{"formula": "amorphous SiO2 with 2.1 OSiMe3 and 2.1 OH per nm²", "case": "etch step (*O)3Si(OH) + HF(g) + H2O(g) → (*O)2SiF(OH) + *OH + H2O(g) (HF breaking the Si-O back bond, with H2O as the proton's relay), at the Si that starts bonded to O at 1.60, O at 1.61, O at 1.62 and O at 1.65 Å, whose 1.61 Å bond breaks, 1.45 nm² cell", "xc": "transition-state theory on HSE06-D3(BJ)//r2SCAN+rVV10 with a CCSD(T) cluster correction", "remark": "r2SCAN+rVV10 missed its lab check on barriers; a higher saddle may lie on the way; a lower path may exist; one patch of a glass that a learned potential made; one site of one small amorphous model; the products lie above the transition state", "decadic logarithm of the barrier-crossing rate constant in s⁻¹ from the adsorbed state at 25 °C": -13.1, "decadic logarithm of the barrier-crossing rate constant in s⁻¹ from the adsorbed state at 250 °C": -1.8, "decadic logarithm of the barrier-crossing rate constant in s⁻¹ from the adsorbed state at 600 °C": 4.3}